DFT results

Formula, Case, Method, Remark, Bader charge of the reacting Si atom at the transition state [e], Bader charge of the reacting F atom at the transition state [e]
amorphous SiO2 with 4.1 OH per nm², "etch step (*O)SiF3 + HF(g) + H2O(g) → *OH + H2O(g) + SiF4(g) (HF breaking the last Si-O back bond, with H2O as the proton's relay; once the site has reacted with 2 HF), at a site where one Si atom starts bonded to F at 1.56, F at 1.57, F at 1.57, O at 1.60 Å, 1.45 nm² cell", r2SCAN+rVV10, "one patch of a glass that a learned potential made; one site of one small amorphous model; the saddle covers only a later part of the step; the saddle covers only part of the step; the surface is metastable, as it has a lower form", 3.40, -0.84